Computed values

According to r²SCAN, a normal Si–Si bond close to the interface between a nitrided SiO₂ film and a (001)-oriented Si substrate (1.2 Å into the Si from interface 1, total charge 0, reaction: Si-Si + HF → Si-F + H-Si) (remark: one path at one site in one model; only H's modes are counted; not checked against measurements) has a zero-point energy contribution to the forward reaction barrier for hydrogen (¹H) of -0.163 eV, a zero-point correction to the forward migration or reaction barrier for ²H of -0.115 eV, a change in reverse barrier height due to zero-point energy, H case of -0.075 eV, a zero-point correction to the reverse barrier with deuterium of -0.053 eV, a ΔE_ZPE (reaction, H) of -0.088 eV and a ZPE(final state) − ZPE(initial state), D isotope of -0.062 eV.

At the r²SCAN level, V_O near the interfaces of SiO₂ on the two polar faces of 4H-SiC (0.4 Å into the amorphous SiO2 from interface 2, the C face, (000-1), of 4H-SiC against SiO2, total charge 0, reaction: Si-C + H2 → Si-H + H-C) (remark: one path at one site in one model; only H's modes are counted; not checked against measurements) shows a zero-point energy contribution to the forward reaction barrier for hydrogen (¹H) of -0.010 eV, a zero-point correction to the forward migration or reaction barrier for ²H of -0.007 eV, a change in reverse barrier height due to zero-point energy, H case of -0.127 eV, a zero-point correction to the reverse barrier with deuterium of -0.090 eV, a ΔE_ZPE (reaction, H) of 0.117 eV and a ZPE(final state) − ZPE(initial state), D isotope of 0.083 eV.

At the r²SCAN level, a near-interfacial Si DB (back bonds to 2 O and 1 Si) in the SiO₂/Si₀.₇₅Ge₀.₂₅(110) structure with Si₀.₇₅Ge₀.₂₅ constrained in-plane to the Si lattice (1.4 Å into the amorphous SiO2 from interface 1, total charge +1, reaction: Si-H + H in a bond of the channel → bare Si + H2) (remark: one path at one site in one model; only H's modes are counted; the same calculation in HSE06 missed its lab check) shows a zero-point energy contribution to the forward reaction barrier for hydrogen (¹H) of -0.135 eV, a zero-point correction to the forward migration or reaction barrier for ²H of -0.096 eV, a change in reverse barrier height due to zero-point energy, H case of -0.092 eV, a zero-point correction to the reverse barrier with deuterium of -0.065 eV, a ΔE_ZPE (reaction, H) of -0.043 eV and a ZPE(final state) − ZPE(initial state), D isotope of -0.030 eV.

According to r²SCAN, oxygen vacancy (V_O) close to the interface between amorphous Al₂O₃ and amorphous InGa₃Zn₂O₈ (2.6 Å into the amorphous InGa3Zn2O8 from interface 1, total charge +2, reaction: H in the O vacancy + H on a nearby anion → the vacancy + H2) (remark: one path at one site in one model; may include a change elsewhere in the stack; only H's modes are counted; not checked against measurements) has a zero-point energy contribution to the forward reaction barrier for hydrogen (¹H) of -0.137 eV, a zero-point correction to the forward migration or reaction barrier for ²H of -0.097 eV, a change in reverse barrier height due to zero-point energy, H case of -0.046 eV, a zero-point correction to the reverse barrier with deuterium of -0.032 eV, a ΔE_ZPE (reaction, H) of -0.091 eV and a ZPE(final state) − ZPE(initial state), D isotope of -0.064 eV.

According to r²SCAN, an As dangling bond (backed by one As, one Ga and one In) near the interface of Al2O3 on As-terminated In0.5Ga0.5As(001) (1.4 Å into the In0.5Ga0.5As from interface 2, the lower As-terminated (001) face of In0.5Ga0.5As against Al2O3, total charge +1, reaction: As-H + H on an anion → bare As + H2) (remark: one path at one site in one model; the bonds that change differ from those named; only H's modes are counted; not checked against measurements) has a zero-point energy contribution to the forward reaction barrier for hydrogen (¹H) of -0.141 eV, a zero-point correction to the forward migration or reaction barrier for ²H of -0.100 eV, a change in reverse barrier height due to zero-point energy, H case of -0.022 eV, a zero-point correction to the reverse barrier with deuterium of -0.015 eV, a ΔE_ZPE (reaction, H) of -0.120 eV and a ZPE(final state) − ZPE(initial state), D isotope of -0.085 eV.

According to r²SCAN, near-interface regular oxygen atom, a-SiO₂ on a-InGaZnO₄, model no. 2 (0.5 Å into the amorphous InGaZnO4 from interface 2, total charge +1, reaction: O-H → H on another O, sought towards the channel's middle) (remark: one path at one site in one model; only H's modes are counted, with one too many at the saddle; not checked against measurements) has a zero-point energy contribution to the forward reaction barrier for hydrogen (¹H) of -0.123 eV, a zero-point correction to the forward migration or reaction barrier for ²H of -0.087 eV, a change in reverse barrier height due to zero-point energy, H case of -0.124 eV, a zero-point correction to the reverse barrier with deuterium of -0.087 eV, a ΔE_ZPE (reaction, H) of 0.000 eV and a ZPE(final state) − ZPE(initial state), D isotope of 0.000 eV.